First-principles data

crystal  space group  system  method  DOS within ~0.2 eV of E_F [states/eV per atom]
AlZr3Te  Cmcm  -  HSEsol  0.544
Cu3AgIn5  I-4m2  +3% shear strain between [001] and [100]  BLYP  0.329